{"compound": "Mg2Ir2Si", "space_group": "P4/mbm", "system": "(100) surface, 12.2 Å film", "method": "DFT-PBEsol", "electronic DOS in a window of about ±0.2 eV centered on the Fermi energy [states/eV per atom]": 0.429}
{"compound": "Au3Ag8", "system": "(100)-oriented film, roughly 9 Å in thickness, corresponding to a {510} face of the cubic parent", "method": "OFR2", "electronic DOS in a window of about ±0.2 eV centered on the Fermi energy [states/eV per atom]": 0.289}
{"compound": "TaNiAl2", "space_group": "P4/mmm", "method": "TASK", "electronic DOS in a window of about ±0.2 eV centered on the Fermi energy [states/eV per atom]": 0.415, "average electron speed at the Fermi level [10⁵ m/s]": 4.793}
{"compound": "CsNaSb", "space_group": "I4/mmm", "system": "(100) surface, 10.9 Å film", "method": "DFT-r2SCAN", "electronic DOS in a window of about ±0.2 eV centered on the Fermi energy [states/eV per atom]": 0.688}